First-principles data

Task: estimate the HSE06 result for PbCd2F6 (C2/m).
Answer: theoretical VBM–CBM gap 4.5 eV

Task: estimate the r²SCAN result for Nb5Mo4 (I4/mmm).
Answer: second-order elastic constant C11 363 GPa, second-order elastic constant C12 142 GPa, second-order elastic constant C13 139 GPa, second-order elastic constant C33 389 GPa, second-order elastic constant C44 62.8 GPa and second-order elastic constant C66 61.1 GPa

Task: estimate the r²SCAN result for Hf27P16 (Immm).
Answer: total ms (with SOC) 0.75 μB per formula unit

Q: What does r²SCAN+rVV10 give for Hg2O(NO3) (P21/c)?
A: The electron effective mass me* at 13° to [10−1] is 0.48 m0, the electron effective mass me* at 26° to [101] is 0.98 m0 and the electron effective mass along b is 1.2 m0.